Simulation summary

Task: estimate the a learned potential, harmonic, on a structure that the potential relaxed and DFT didn't result for trigonal Cd1 Mg5 S6 (P31m).
Answer: frequency of the softest zone-centre optic mode with a machine-learning interatomic potential (negative when imaginary) 75 cm⁻¹, ω_max(Γ) (MLIP, no LO-TO splitting) 358 cm⁻¹, minimum phonon frequency over cell-doubling q-points with a machine-learned interatomic potential (negative values denote imaginary frequencies) 50 cm⁻¹, MLIP minimum phonon frequency ω_min (negative if imaginary, otherwise 0) 0 cm⁻¹, MLIP maximum phonon frequency 435 cm⁻¹ and average phonon frequency from a machine-learning interatomic potential 241 cm⁻¹